Calculated properties

With DFT-r2SCAN, we obtain for the F-C pair (F_{i}–C_{O}) in α-quartz SiO2 (P3_221) (charge -1, atom: Si with 3 O at 1.64 to 1.66 Å and 1 C at 1.74 Å, 1.7 Å from the defect) a QTAIM atomic charge of Si in the ground state of 3.10 e and a shift in the QTAIM atomic charge of Si from its value in the defect-free crystal of -0.13 e.

Calculations on Si_Ir at the (111) CTB in Ir (Fm-3m) with RPBE on r2SCAN geometries (remark: not checked against measurements) yield a segregation energy at the site closest to the fault plane (negative = bound) of -0.093 eV and an E_seg at the most stable site near the fault, negative for binding of -0.099 eV.

Calculations on an Al atom (bonded to 4 Cl; one of 2 alike) of gaseous aluminium trichloride dimer (Al2Cl6) (isolated molecule) with HSE06 ΔSCF on r2SCAN+rVV10 geometries (remark: its lab check passed, but lacked some of these elements; its calibration, in a metal, may not carry over) yield an Al 2p3/2 binding energy (referenced to the vacuum level, calibrated to one measured line) of 82.58 eV.

With r2SCAN+rVV10, we obtain for a surface Ga atom (bonded to 3 N, and to N of the adsorbate; 1.8 Å below the adsorbate-free surface's top heavy atom) beside the adsorbed product of the step NH2* + aniline → NHPh* + NH3 on GaN(10-10) with coadsorbed NH2 and H, one on each first-layer Ga and N atom, respectively (adsorbate coverage of 1.01 per nm²) (remark: the product may have lower forms) a bond distance R(Ga–N) of 1.95 Å and an interatomic distance of the Ga-N bond (substrate to adsorbate) of 1.90 Å.